Simulation summary

GGA-PBEsol gives tetragonal ordered Hf0.75Zr0.25Fe (space group P4/mmm, tetragonal) a density of states N(E) averaged over approximately E_F ± 0.4 eV of 0.616 states/eV per atom.